Calculated properties

Formula  Theory  Remark  Migration energy of the Cl–vacancy pair on Cu sites along [001] [eV]  Migration energy of the Cl–vacancy pair on Cu sites along [12̄0] [eV]  Migration energy of the Cl interstitial or interstitialcy along [001] [eV]
intergranular diffusion of Cl along the Σ5 (210)[001] symmetrical tilt boundary in fcc Cu  RPBE  the same calculation in r2SCAN missed its lab check  0.87  1.16  0.70